Calculated properties

## wurtzite GaN (P6_3mc, No. 186), defect pair of a phosphorus-for-nitrogen substitution and the gallium self-interstitial (P_N–Ga_i), charge +1, C1 symmetry, local vibrational mode: the 2nd highest of 4 found about its light atoms, in a phonon gap
RPBE at r²SCAN's lattice results
remark: its lab check passed, but had no case like this
mode frequency (harmonic): 417 cm^-1

## amorphous In-Ga-O with In:Ga = 1:5, Ga atom (with a share of the trapped electrons; neighbours O at 1.86, 1.89 and 1.91 Å; nearest metal Ga at 2.38 Å; 1.63 Å from the defect) at an O vacancy holding one H (charge -1; as H on metal; the missing O was bonded to 1 In and 2 Ga; nearest metals Ga at 1.4 Å, Ga at 1.6 Å, In at 2.4 Å, Ga at 2.8 Å and Ga at 3.4 Å)
HSE06 on r²SCAN geometries results
remark: such values missed their lab check; a learned potential made the glass; metals trap two of the electrons, and in HSE06 such forms are almost never as stable as charge +1; the sign means little, as η is near 1
quadrupole interaction constant C_Q of the ⁷¹Ga nucleus: -19.2 MHz
EFG tensor asymmetry: 0.94

## the reaction SiH2Cl2* → SiH2Cl* + Cl* on Co/Si-terminated CoSi2(110)
r²SCAN+rVV10//rev-vdW-DF2 results
remark: not checked against measurements
reaction energy relative to isolated adsorbed species, without coadsorbate interactions: -1.22 eV

## protonolysis reaction Ti(NH2)2Br2(g) + NH3(g) → Ti(NH2)3Br(g) + HBr(g)
transition-state theory with Eckart tunneling on PBE0-D3(BJ)//ωB97X-D3(BJ) results
remark: the same calculation in ωB97M-V missed its lab check on rates
log10 of the high-pressure-limit rate constant (cm³ molecule⁻¹ s⁻¹) at 100 °C: -21.3
log10 of the high-pressure-limit rate constant (cm³ molecule⁻¹ s⁻¹) at 200 °C: -19.1
log10 of the high-pressure-limit rate constant (cm³ molecule⁻¹ s⁻¹) at 300 °C: -17.9
log10 of the high-pressure-limit rate constant (cm³ molecule⁻¹ s⁻¹) at 400 °C: -17.2

## bare Ir(111), band of the antisymmetric Ru-O stretch of O bonded to Ir and Ru (one mode per cell) at the reacting site after the step RuO4 → RuO3* + O*, 1.0 nm² cell
rev-vdW-DF2 results
remark: not checked against measurements; the product may have lower forms
IR intensity per cell with the field normal to the surface: 0.0 km/mol

## monoclinic HfO2 (P21/c), Ba on Hf's site next to S on O's site, charge +1, spin 1/2, on the O site with 3 Hf at a mean 2.08 Å, about C1 symmetry, nucleus: O with 1 S at 2.02 Å and 3 Hf at 2.14 to 2.22 Å, 2.02 Å from the atom with the most spin
HSE results
remark: this charge is never the stable one
¹⁷O principal hyperfine coupling constant (smallest in magnitude): -9.78 MHz
intermediate-magnitude principal value of the ¹⁷O hyperfine tensor: -10.7 MHz
oxygen-17 hyperfine interaction tensor eigenvalue farthest from zero: -101 MHz
core-polarization contribution to the ¹⁷O isotropic hyperfine coupling constant: 25.3 MHz

## a-InGaZnO (In:Ga:Zn = 3:2:1), In atom (bonded to 6 O; 3.66 Å from the defect) at interstitial H (charge +1; as a hydroxyl; nearest metals Ga at 2.4 Å, In at 2.6 Å, Ga at 2.7 Å, Ga at 2.7 Å and In at 3.2 Å)
r²SCAN results
remark: such values missed their lab check, which had only other elements; a learned potential made the glass
¹¹⁵In C_Q: -166 MHz
EFG tensor asymmetry: 0.70

## 4H-SiC (P6_3mc, No. 186), defect pair of a magnesium-for-silicon substitution and a vanadium-for-silicon substitution, 4H polytype, charge -1, on the Si site with 4 C at 1.88 to 1.89 Å and the Si site with 4 C at 1.89 to 1.90 Å, atom: C with 1 V at 1.82 Å, 2 Si at 1.86 Å and 1 Mg at 2.14 Å, 1.8 Å from the defect
PBEsol ΔSCF on r²SCAN geometries results
remark: such values missed their lab check
ΔEB(C 1s) relative to the same site in the perfect lattice: -0.88 eV
ΔEB(C 1s) relative to the perfect-crystal C site average: -0.90 eV

## Mo (Im-3m, No. 229), pair of N atoms occupying interstitial sites, 108-site supercell, N–N distance 3.07 Å, 2 shared host neighbors, each N coordinated by 6 Mo
RPBE on rescaled r²SCAN geometries results
remark: not checked against measurements; the interaction reaches far, so further shells and periodic images may matter
Eb (positive if bound): 0.196 eV

## aqueous-phase Ta–O bond scission in the Ta2O5 cluster model TaO(OH)2-OTaO(OH)2 by HO2⁻ without O–O cleavage in the anion, 3 additional explicit H₂O, etchant at 1 mol L⁻¹, path starting with binding of the new group at the metal center
ωB97M-V/SMD//B3LYP-D4 results
remark: this method missed its lab check; includes the metal's uptake of water; the metal may hold too few waters; forms with a further bridge, which can be much lower, were left out
Gibbs energy change ΔG for forming the prereaction complex from the separated reactants at 25 °C: -125.6 kJ mol⁻¹
ΔG of TS1 for Ta-O bond formation at 25 °C with respect to the separate reactants: -119.9 kJ mol⁻¹
ΔG(INT1) at 25 °C relative to separated reactants (scissile bond intact, incoming non-water ligand coordinated to the metal): -134.0 kJ mol⁻¹
Gibbs energy ΔG of transition state 2 (transfer of hydrogen) relative to the infinitely separated reactants at 25 °C: -127.1 kJ mol⁻¹
ΔG of the second intermediate vs. separated reactants (bond intact, new ligand other than H2O on the metal, 25 °C): -157.9 kJ mol⁻¹
G_rel of intermediate 3 (bond intact, new non-H2O ligand on metal, zero at separated reactants, 25 °C): -175.8 kJ mol⁻¹

## HfSiO4 (I41/amd), Al on Si's site next to La on Hf's site, charge -1, spin 1/2, about C1 symmetry, nucleus: O with 1 Al at 1.69 Å, 1 Hf at 2.02 Å and 1 La at 2.35 Å, 2.47 Å from the atom with the most spin
r²SCAN on HSE06 geometries results
e²qQ/h for ¹⁷O: 2.75 MHz
integrated spin magnetization in the atom's Voronoi volume: 0.133 electrons

## α-cristobalite SiO2(101) surface with 4.9 single silanol groups per nm², band of the antisymmetric deformation of CH3 bonded to Si (6 modes per cell) at the reacting site before the step O-SiMe3* + SiH2Cl2 → O-SiH2Cl* + SiMe3Cl (earlier: SiMe3(NMe2) binds at O-H and loses NMe2 as HNMe2), cell area 1.6 nm²
r²SCAN+rVV10 results
remark: such values missed their lab check in r2SCAN+rVV10
ω_harm (intensity-weighted mean): 1455 cm^-1
harmonic frequency with H replaced by D: 1049 cm^-1

## monoclinic (P21/c) Hf0.5Zr0.5O2 with Sc on 6.25% of cation sites and H on 3.12% of anion sites, 0 GPa, Hf15Zr15Sc2O62H2 quasirandom supercell, single configuration
r²SCAN+rVV10 results
remark: not checked against measurements
energy relative to the polar orthorhombic Pca2_1 phase: -43.4 meV per formula unit

## CrF3(01-12) at its fivefold site, reaction CrCl* + 2 F* → Cr vacancy + CrF2Cl(g) at a top Cr atom (originally bonded to 5 F), 1.27 nm² cell
HSE06-D3(BJ)//r²SCAN+rVV10 results
remark: not checked against measurements; a state may be metastable; includes a rearrangement of the surface
energy to desorb the etch product: 5.82 eV

## amorphous Si3N4 with 4.3 NH2 and 4.3 NH per nm², reaction N-H* + SiH3(NiPr2) → N-SiH3* + HNiPr2 (first ligand exchange), 1.16 nm² supercell
transition-state theory on rev-vdW-DF2//r²SCAN+rVV10 results
remark: r2SCAN+rVV10 missed its lab check on barriers; its edge-sharing tetrahedra may be unusually reactive; one patch of a glass that a learned potential made
log_10 k(100 °C) for barrier crossing by the adsorbed reactant (k in s⁻¹): -1.5
log_10 k(200 °C) for barrier crossing by the adsorbed reactant (k in s⁻¹): 1.4
log_10 k(300 °C) for barrier crossing by the adsorbed reactant (k in s⁻¹): 3.4
log_10 k(400 °C) for barrier crossing by the adsorbed reactant (k in s⁻¹): 4.7

## amorphous In-Zn-O with In:Zn = 1:2, O atom (neighbours Zn at 1.93 Å (which has 4 O), Zn at 1.96 Å (4 O), In at 2.16 Å (6 O), Zn at 2.28 Å (5 O); 3.98 Å from the defect) at an O vacancy (charge 0; the missing O was bonded to 1 In and 3 Zn; nearest metals Zn at 1.5 Å, Zn at 1.7 Å, Zn at 1.8 Å, In at 2.8 Å and In at 2.9 Å)
r²SCAN with half a core hole results
remark: such values missed their lab check; a learned potential made the glass
O K-edge XANES onset shift (same atom, with defect minus without): -0.25 eV
O K-edge XAS centroid shift vs. the same atom in the defect-free structure: 0.14 eV